Relaxed structures from a DFT study of interstitial Mg at the threading screw (c-type) dislocation in AlN (P63mc)

They can include metastable forms and reference structures, such as a clean host or a free molecule. Learned potentials proposed many of the starting structures, and made any amorphous part.

The host after the guest has left (336 Al and 336 N atoms), relaxed in r2SCAN:
672
Lattice="17.0646 -18.8737 2.4891 20.2065 18.8737 -2.4891 0 0 9.9566" pbc="T T T"
N 26.641 11.692 -1.412
N 17.385 11.665 -1.318
N 15.865 14.302 -1.303
N 20.457 11.7 -1.196
N 23.549 11.702 -1.229
N 18.908 14.415 -1.09
Al 14.229 9.889 -1.012
N 22.003 14.412 -1.042
Al 26.666 9.892 -0.868
Al 15.8 7.224 -0.814
Al 17.354 9.88 -0.753
Al 15.804 12.524 -0.806
N 20.446 17.12 -0.792
Al 25.109 7.204 -0.741
Al 23.557 9.897 -0.683
Al 25.115 12.586 -0.669
Al 18.9 7.193 -0.637
Al 22.004 7.198 -0.613
Al 20.451 9.895 -0.645
Al 18.896 12.592 -0.612
Al 22.004 12.593 -0.566
Al 17.346 4.507 -0.547
Al 20.45 4.502 -0.457
Al 23.563 4.504 -0.512
Al 17.335 15.284 -0.507
Al 20.448 15.287 -0.382
Al 18.9 1.814 -0.221
Al 22.007 1.813 -0.212
N 31.443 1.827 -0.145
N 4.921 4.514 -0.103
Al 23.525 -0.879 0.124
Al 1.823 0.889 0.095
Al 4.906 0.887 0.096
Al 36.022 0.887 0.149
N 7.984 4.619 0.102
Al 14.119 -0.916 0.206
N 9.337 2.079 0.18
N 32.854 4.508 0.219
Al 26.591 -0.947 0.286
Al 7.944 0.931 0.256
Al 32.978 0.944 0.286
N 9.6 7.21 0.409
Al 15.77 -3.573 0.501
Al 25.079 -3.593 0.53
Al 6.459 3.601 0.486
N 11.067 -4.494 0.606
N 11.161 4.507 0.595
N 11.157 9.892 0.552
N 29.788 -4.487 0.683
Al 11.066 1.503 0.681
N 29.764 4.475 0.683
Al 12.667 -3.521 0.831
Al 29.691 -1.67 0.846
Al 7.982 6.354 0.814
N 12.711 7.206 0.768
Al 26.598 -6.347 0.9
Al 28.048 -3.783 0.938
Al 31.356 3.488 0.903
Al 9.451 3.776 0.889
N 28.197 7.185 0.881
N 14.26 9.899 0.89
N 12.874 1.965 1.046
N 26.635 9.878 1.031
N 7.976 -4.479 1.061
N 31.551 -2.002 1.147
N 26.646 4.474 1.135
N 14.282 4.556 1.105
N 15.818 7.212 1.086
N 17.364 9.9 1.145
N 15.811 12.595 1.087
Al 11.132 -6.276 1.184
N 9.562 -1.731 1.227
N 28.354 1.725 1.21
Al 11.12 6.308 1.175
N 25.09 7.186 1.157
N 23.543 9.9 1.217
N 25.09 12.6 1.233
Al 9.573 -8.978 1.323
Al 29.74 -6.29 1.283
Al 29.794 6.274 1.273
N 18.902 7.186 1.263
N 21.995 7.19 1.289
Al 12.673 9 1.328
N 20.45 9.902 1.256
N 18.903 12.617 1.288
N 21.996 12.609 1.334
N 4.898 -4.468 1.352
N 17.345 4.477 1.353
N 20.442 4.478 1.445
N 23.545 4.481 1.39
N 17.344 15.331 1.389
Al 9.564 -3.612 1.516
N 6.428 -1.769 1.533
Al 28.225 8.98 1.468
Al 14.222 11.689 1.489
N 20.445 15.314 1.517
Al 8.015 -6.292 1.557
N 34.4 -1.726 1.627
N 15.768 1.751 1.588
N 25.064 1.781 1.583
Al 28.241 3.584 1.574
Al 12.704 3.685 1.566
Al 14.237 6.347 1.584
Al 26.67 6.292 1.643
Al 15.787 9.008 1.632
Al 31.367 -3.708 1.683
N 3.347 -1.762 1.674
N 18.877 1.773 1.68
N 21.979 1.778 1.689
Al 25.106 8.985 1.724
Al 26.651 11.655 1.67
Al 17.334 6.3 1.822
Al 18.894 8.992 1.81
Al 21.999 8.995 1.843
Al 17.341 11.689 1.762
Al 23.552 11.689 1.849
Al 15.768 14.383 1.772
Al 6.466 -3.604 1.921
Al 15.772 3.61 1.924
Al 20.445 6.297 1.922
Al 23.554 6.299 1.868
Al 20.442 11.695 1.881
N 17.302 -0.926 2
N 20.423 -0.918 1.992
N 23.526 -0.924 2.03
N 1.803 0.933 1.996
N 4.905 0.936 2.001
N 35.957 0.942 2.044
Al 25.111 3.615 1.973
Al 18.875 14.397 1.988
Al 21.995 14.387 2.035
Al 3.354 -3.593 2.082
N 14.094 -0.973 2.127
N 7.948 0.945 2.121
Al 18.883 3.605 2.085
Al 21.994 3.607 2.1
Al 7.881 -0.882 2.23
N 26.577 -0.945 2.161
Al 10.669 -0.712 2.21
Al 14.135 0.95 2.196
N 32.761 0.984 2.18
N 18.881 -14.363 2.335
N 18.873 -3.605 2.269
N 21.987 -3.607 2.289
Al 4.891 -0.905 2.342
Al 32.76 -0.948 2.271
Al 17.314 0.914 2.345
Al 26.47 0.861 2.314
Al 20.433 17.079 2.285
N 15.77 -14.35 2.424
N 20.432 -6.288 2.447
N 15.753 -3.613 2.397
N 25.1 -3.622 2.438
Al 1.795 -0.902 2.382
Al 35.948 -0.901 2.386
Al 29.218 0.623 2.358
Al 20.425 0.915 2.379
Al 23.511 0.914 2.371
N 10.976 1.003 2.443
N 6.475 3.626 2.392
N 17.325 -11.674 2.518
N 20.433 -11.67 2.49
N 18.878 -8.98 2.526
N 17.321 -6.292 2.499
N 23.546 -6.299 2.545
N 29.599 -1.07 2.54
N 23.526 -11.642 2.611
N 15.771 -8.992 2.638
N 21.984 -8.972 2.56
N 14.21 -11.666 2.699
N 25.1 -8.994 2.742
N 14.21 -6.332 2.697
N 12.637 -3.676 2.736
Al 15.741 -1.763 2.736
Al 18.869 -1.776 2.675
Al 21.975 -1.777 2.695
Al 3.358 1.789 2.68
N 9.554 3.701 2.748
N 8.026 6.331 2.714
N 26.643 -6.332 2.799
N 28.173 -3.728 2.796
Al 25.056 -1.789 2.821
Al 6.438 1.791 2.78
Al 34.391 1.78 2.799
N 31.278 3.621 2.839
Al 17.337 -15.282 2.878
Al 20.431 -15.288 2.86
N 12.645 -8.985 2.891
Al 20.43 -4.471 2.923
Al 14.253 -15.272 3.047
Al 18.885 -12.586 3.038
N 11.087 -11.674 2.997
Al 17.329 -4.472 2.975
Al 23.532 -4.481 3.011
Al 4.912 4.492 2.973
Al 15.788 -12.579 3.141
Al 21.975 -12.58 3.086
Al 20.431 -9.878 3.114
Al 18.885 -7.175 3.078
Al 21.978 -7.171 3.107
N 11.084 -6.297 3.086
Al 28.101 -1.9 3.139
Al 9.494 1.856 3.052
N 11.16 6.281 3.075
Al 17.34 -9.886 3.151
Al 23.516 -9.866 3.231
N 9.536 -8.986 3.222
Al 15.793 -7.196 3.201
N 29.782 -6.28 3.181
Al 14.243 -4.531 3.183
Al 7.979 4.529 3.233
Al 32.888 4.522 3.249
N 29.735 6.294 3.175
N 12.71 8.974 3.228
Al 14.234 -9.88 3.332
Al 25.069 -7.198 3.29
Al 26.6 -4.53 3.307
Al 12.726 -1.953 3.323
Al 12.68 -12.579 3.382
N 9.422 -3.72 3.386
N 28.192 8.99 3.368
N 14.264 11.672 3.385
Al 26.635 -9.873 3.483
Al 12.68 -7.194 3.483
N 7.956 -6.326 3.457
Al 31.293 1.92 3.501
N 12.671 3.527 3.464
N 28.075 3.667 3.457
N 14.251 6.275 3.479
N 26.615 6.318 3.544
Al 9.567 7.198 3.48
N 15.81 8.979 3.53
Al 11.126 -9.89 3.627
Al 28.187 -7.186 3.594
N 31.315 -3.539 3.565
N 25.082 8.995 3.624
Al 11.125 9.892 3.632
N 26.634 11.674 3.571
N 15.836 14.369 3.649
Al 11.1 -4.507 3.672
Al 11.076 4.502 3.693
Al 29.72 4.511 3.748
N 17.35 6.272 3.721
N 18.908 8.978 3.708
N 21.996 8.991 3.743
N 17.371 11.678 3.656
N 23.546 11.704 3.75
Al 9.567 -7.204 3.841
Al 29.705 -4.495 3.786
N 6.425 -3.572 3.831
N 10.961 -1.371 3.806
N 15.787 3.566 3.814
N 20.446 6.278 3.821
N 23.534 6.284 3.77
N 20.453 11.701 3.782
N 25.065 3.582 3.878
Al 12.664 7.194 3.858
N 18.901 14.412 3.892
N 22.004 14.413 3.937
N 3.335 -3.566 3.982
N 29.59 1.258 3.964
N 18.885 3.577 3.982
N 21.98 3.578 3.999
Al 28.215 7.205 3.953
Al 14.226 9.885 3.969
N 7.901 -0.865 4.076
N 14.126 0.869 4.111
N 26.538 0.879 4.149
Al 26.661 9.88 4.113
Al 15.79 12.569 4.147
Al 7.965 -4.59 4.177
Al 9.285 -2.052 4.211
N 4.877 -0.872 4.241
N 32.784 -0.819 4.176
N 17.308 0.881 4.238
Al 14.199 4.491 4.159
Al 26.614 4.573 4.238
Al 15.777 7.194 4.163
Al 25.093 7.216 4.239
Al 17.341 9.883 4.219
N 20.46 17.117 4.186
N 1.787 -0.871 4.281
N 35.942 -0.861 4.28
N 20.422 0.885 4.277
N 23.508 0.882 4.268
Al 12.46 1.769 4.267
Al 27.957 2.019 4.346
Al 18.886 7.191 4.338
Al 20.444 9.895 4.333
Al 23.551 9.901 4.295
Al 25.115 12.587 4.309
Al 4.897 -4.497 4.43
Al 17.314 4.498 4.428
Al 21.993 7.201 4.366
Al 18.89 12.591 4.365
Al 22.002 12.594 4.412
Al 31.184 -1.8 4.474
Al 20.431 4.502 4.521
Al 23.536 4.509 4.469
Al 17.326 15.283 4.47
N 15.806 -1.819 4.632
N 18.893 -1.805 4.574
N 22.002 -1.805 4.595
N 3.383 1.817 4.579
Al 15.708 1.807 4.608
Al 20.448 15.285 4.593
Al 6.429 -1.804 4.67
N 25.122 -1.809 4.721
Al 34.345 -1.785 4.687
N 6.52 1.813 4.681
Al 18.86 1.812 4.75
Al 25.05 1.819 4.714
N 34.436 1.849 4.688
N 20.431 -15.255 4.76
N 17.318 -15.25 4.778
N 20.445 -4.492 4.824
Al 3.341 -1.801 4.758
Al 21.97 1.814 4.773
N 14.203 -15.247 4.939
N 18.881 -12.569 4.938
N 17.334 -4.5 4.875
N 23.567 -4.498 4.914
N 9.701 1.859 4.909
N 4.942 4.505 4.875
N 15.766 -12.566 5.04
N 21.989 -12.564 4.987
N 20.439 -9.876 5.015
N 18.887 -7.187 4.979
N 21.999 -7.181 5.008
N 28.239 -1.898 4.955
N 17.333 -9.887 5.05
N 23.545 -9.87 5.13
N 15.79 -7.221 5.099
N 14.268 -4.609 5.079
Al 17.348 -0.878 5.072
Al 20.443 -0.879 5.071
Al 23.552 -0.878 5.117
Al 1.824 0.892 5.071
Al 4.937 0.886 5.084
Al 35.997 0.898 5.103
N 8.06 4.519 5.124
N 32.891 4.613 5.142
Al 17.319 -17.08 5.186
N 14.211 -9.874 5.23
N 25.111 -7.201 5.187
N 26.683 -4.526 5.196
N 12.912 -2.069 5.156
Al 14.306 -0.921 5.233
Al 8.13 0.926 5.185
N 12.648 -12.547 5.272
Al 18.893 -3.573 5.348
Al 26.731 -0.947 5.252
Al 32.959 0.92 5.297
Al 18.881 -14.385 5.414
N 26.67 -9.886 5.381
N 12.65 -7.201 5.385
Al 21.998 -3.574 5.366
N 31.465 2.03 5.388
N 9.613 7.198 5.378
Al 15.779 -14.385 5.509
N 11.092 -9.888 5.528
N 28.237 -7.205 5.491
Al 20.44 -6.27 5.527
Al 15.794 -3.59 5.463
Al 25.106 -3.579 5.531
Al 6.481 3.585 5.481
N 11.158 9.884 5.532
Al 17.338 -11.687 5.597
Al 20.432 -11.679 5.568
Al 18.888 -8.977 5.604
Al 21.982 -8.968 5.641
Al 17.344 -6.279 5.574
Al 23.543 -6.274 5.628
N 11.088 -4.498 5.571
N 11.18 4.503 5.586
N 29.684 4.543 5.64
Al 23.517 -11.664 5.699
Al 15.799 -8.996 5.718
N 9.538 -7.197 5.742
N 29.803 -4.512 5.671
Al 11.182 -1.495 5.657
Al 14.235 -11.673 5.767
Al 25.084 -8.982 5.823
Al 14.269 -6.342 5.79
Al 9.582 3.531 5.81
Al 8.021 6.299 5.785
N 12.706 7.191 5.755
Al 26.645 -6.291 5.874
Al 12.8 -3.766 5.865
Al 28.215 -3.521 5.883
Al 29.766 1.198 5.916
Al 31.38 3.824 5.895
N 28.176 7.223 5.854
N 14.262 9.879 5.867
Al 12.679 -8.991 5.968
N 9.373 -1.956 6.023
N 14.268 4.487 6.041
N 26.639 9.909 6.012
N 15.848 12.529 6.047
Al 11.122 -11.681 6.082
Al 11.129 -6.297 6.149
N 7.964 -4.547 6.081
N 26.609 4.54 6.14
N 15.811 7.188 6.059
N 25.078 7.213 6.138
N 17.371 9.872 6.118
N 12.684 1.739 6.207
N 28.019 1.902 6.165
Al 11.116 6.287 6.165
N 18.904 7.179 6.239
N 20.453 9.9 6.235
N 23.542 9.911 6.195
N 25.1 12.615 6.208
Al 9.573 -8.989 6.298
Al 29.738 -6.281 6.268
N 4.897 -4.464 6.33
N 31.374 -1.772 6.312
N 17.345 4.479 6.331
Al 29.764 6.327 6.257
N 21.994 7.192 6.267
Al 12.674 8.988 6.305
N 18.911 12.609 6.268
N 22.003 12.612 6.312
N 20.444 4.477 6.422
N 23.538 4.482 6.369
N 17.358 15.321 6.387
Al 9.542 -3.675 6.543
N 15.816 1.779 6.512
Al 12.682 3.621 6.496
Al 14.23 6.302 6.538
Al 28.222 9.009 6.45
Al 14.236 11.666 6.453
N 20.461 15.313 6.493
Al 8.009 -6.336 6.559
Al 31.308 -3.586 6.587
N 6.477 -1.742 6.566
N 34.428 -1.748 6.589
N 25.086 1.762 6.606
Al 28.189 3.666 6.612
Al 26.654 6.337 6.638
Al 15.788 8.988 6.604
Al 26.672 11.694 6.649
N 3.364 -1.76 6.659
N 18.893 1.775 6.651
N 21.993 1.774 6.674
Al 25.107 9.008 6.705
Al 17.363 11.651 6.738
Al 17.336 6.298 6.8
Al 23.553 6.303 6.847
Al 18.901 8.981 6.787
Al 22.003 8.998 6.821
Al 23.562 11.698 6.827
Al 15.843 14.263 6.751
Al 6.472 -3.6 6.901
Al 15.778 3.613 6.901
Al 20.447 6.295 6.9
Al 20.453 11.693 6.859
N 17.347 -0.925 6.978
N 20.451 -0.919 6.972
N 23.573 -0.925 7.014
N 1.836 0.932 6.97
N 4.95 0.936 6.978
N 36.021 0.945 7.002
Al 25.106 3.613 6.953
Al 18.899 14.39 6.967
Al 22.011 14.388 7.013
N 17.333 -17.047 7.081
Al 3.358 -3.592 7.063
N 14.301 -0.937 7.098
N 8.155 0.981 7.105
Al 18.888 3.606 7.059
Al 21.997 3.605 7.08
N 18.889 -3.606 7.248
N 26.77 -0.959 7.165
Al 8.11 -0.941 7.173
Al 32.84 -0.923 7.198
Al 11.575 0.72 7.188
Al 14.363 0.89 7.208
Al 26.682 0.926 7.227
N 33.01 0.944 7.153
N 18.886 -14.366 7.314
N 22.005 -3.608 7.266
Al 4.93 -0.904 7.324
Al 35.97 -0.898 7.347
Al 17.352 0.916 7.319
Al 20.464 17.076 7.262
N 15.769 -14.353 7.409
N 20.442 -6.291 7.426
N 15.777 -3.616 7.369
N 25.127 -3.611 7.425
N 11.272 -0.997 7.42
Al 1.813 -0.902 7.359
Al 20.443 0.914 7.358
Al 23.548 0.913 7.357
N 6.497 3.622 7.376
N 17.331 -11.673 7.497
N 20.442 -11.675 7.469
N 18.885 -8.982 7.504
N 21.995 -8.979 7.54
N 17.331 -6.295 7.475
N 23.557 -6.294 7.526
N 23.551 -11.67 7.595
N 15.779 -8.983 7.617
N 14.224 -11.638 7.666
N 25.11 -8.993 7.719
N 14.226 -6.319 7.691
N 12.695 -3.692 7.724
Al 18.897 -1.776 7.657
Al 22.006 -1.778 7.67
Al 3.389 1.789 7.653
Al 6.511 1.773 7.715
N 9.611 3.683 7.716
N 8.04 6.34 7.676
Al 20.441 -15.289 7.837
N 26.672 -6.317 7.764
N 28.274 -3.626 7.789
Al 15.814 -1.78 7.757
Al 25.144 -1.766 7.767
N 29.902 1.206 7.767
Al 34.519 1.792 7.794
Al 31.572 2.058 7.814
N 31.36 3.857 7.761
Al 17.337 -15.282 7.858
N 12.647 -8.975 7.868
Al 17.344 -4.477 7.95
Al 20.444 -4.473 7.901
Al 14.23 -15.259 8.01
Al 18.89 -12.587 8.016
N 11.084 -11.658 7.986
Al 23.551 -4.472 7.992
Al 12.756 -1.847 8.029
Al 4.924 4.485 7.954
Al 15.79 -12.573 8.113
Al 21.987 -12.589 8.067
Al 17.344 -9.884 8.13
Al 20.438 -9.882 8.093
Al 18.892 -7.177 8.057
Al 21.989 -7.174 8.085
N 11.088 -6.271 8.051
N 11.164 6.302 8.066
Al 23.531 -9.88 8.207
N 9.536 -8.963 8.2
Al 15.804 -7.19 8.187
N 29.782 -6.309 8.172
Al 14.273 -4.516 8.21
Al 26.659 -4.497 8.223
Al 8.008 4.541 8.163
N 29.737 6.322 8.156
N 12.713 8.986 8.204
Al 14.244 -9.861 8.309
Al 25.088 -7.188 8.256
Al 28.31 -1.847 8.288
Al 9.523 1.962 8.304
Al 32.955 4.586 8.281
Al 12.709 -12.517 8.367
N 9.575 -3.519 8.44
N 12.824 3.726 8.366
N 14.291 6.331 8.439
N 28.192 8.997 8.35
N 14.268 11.675 8.355
Al 26.637 -9.886 8.459
Al 12.684 -7.182 8.456
N 7.995 -6.266 8.454
N 31.44 -3.759 8.461
N 28.199 3.621 8.502
N 26.637 6.3 8.534
Al 9.569 7.202 8.463
N 15.822 8.996 8.505
Al 11.125 -9.869 8.607
Al 28.187 -7.194 8.576
N 25.091 8.993 8.604
Al 11.124 9.889 8.611
Al 11.173 -4.49 8.669
Al 29.766 -4.521 8.733
Al 11.148 4.516 8.652
Al 29.818 4.544 8.744
N 17.363 6.281 8.703
N 23.545 6.281 8.746
N 18.917 8.976 8.689
N 22.002 8.989 8.721
Al 9.583 -7.18 8.833
N 6.457 -3.556 8.791
N 11.285 1.374 8.786
N 15.819 3.579 8.811
N 25.097 3.582 8.846
N 20.456 6.277 8.8
Al 12.68 7.209 8.824
Al 28.224 7.209 8.94
N 3.355 -3.564 8.962
N 29.981 -1.286 8.999
N 18.907 3.578 8.959
N 22.001 3.579 8.979
Al 8.046 -4.48 9.135
N 8.119 -0.861 9.088
N 32.889 -0.812 9.111
Al 30.654 0.315 9.097
N 14.344 0.871 9.055
N 26.72 0.903 9.135
Al 9.786 -1.76 9.244
N 4.935 -0.871 9.217
N 17.366 0.882 9.219
Al 28.333 1.856 9.195
Al 12.961 2.058 9.19
Al 26.673 4.522 9.205
Al 14.28 4.597 9.158
Al 31.595 -2.123 9.269
N 1.815 -0.872 9.259
N 35.984 -0.859 9.251
N 20.452 0.885 9.256
N 23.561 0.886 9.25
Al 4.927 -4.484 9.406
Al 6.537 -1.797 9.586
N 18.867 -1.803 9.557
N 21.981 -1.805 9.569
N 3.366 1.819 9.552
N 6.447 1.829 9.611
Al 15.815 1.813 9.649
Al 25.15 1.816 9.634
N 20.445 -15.255 9.736
Al 3.38 -1.8 9.728
N 15.73 -1.803 9.659
N 25.067 -1.819 9.659
Al 34.416 -1.775 9.684
N 34.485 1.847 9.694
N 17.335 -15.248 9.758
N 20.43 -4.49 9.802
N 14.221 -15.234 9.915
N 18.885 -12.566 9.916
N 17.31 -4.49 9.853
N 23.541 -4.504 9.891
N 12.548 -1.851 9.886
N 15.775 -12.552 10.013
N 21.993 -12.571 9.966
N 17.328 -9.874 10.029
N 20.436 -9.876 9.993
N 18.877 -7.181 9.958
N 21.987 -7.184 9.984
Al 20.427 -0.879 10.048
N 23.538 -9.878 10.103
N 15.768 -7.185 10.084
N 26.596 -4.626 10.115
N 14.19 -4.508 10.101
N 27.97 -2.099 10.148
Al 17.313 -0.875 10.062
Al 17.36 -17.08 10.161
N 14.217 -9.851 10.208
N 25.085 -7.23 10.155
N 12.686 -12.499 10.267
Al 18.877 -3.57 10.325
Al 21.981 -3.574 10.344
Al 18.894 -14.383 10.391
N 26.667 -9.885 10.361
N 12.638 -7.184 10.354
Al 15.799 -14.37 10.479
Al 20.436 -11.68 10.546
N 11.093 -9.867 10.504
N 28.224 -7.203 10.48
Al 20.432 -6.268 10.504
Al 17.344 -11.677 10.575
Al 18.887 -8.972 10.582
Al 21.978 -8.971 10.616
Al 17.334 -6.268 10.556
Al 23.53 -6.281 10.6
Al 23.521 -11.669 10.668
Al 15.795 -8.97 10.698
N 9.54 -7.183 10.73
Al 14.261 -11.642 10.758
Al 25.072 -8.998 10.798
Al 14.231 -6.285 10.762
Al 12.681 -8.971 10.946
Al 11.133 -11.658 11.055
N 17.34 -17.049 12.063
